Formula & Symmetry & Method & Calculated band gap [eV] & experiment \\
\hline
Y12Si5S28 & P1 & HSE06 hybrid DFT & 2.66 & Y6Si2.5S14 (alloy, hexagonal, P63): band gap = 2.4 eV \\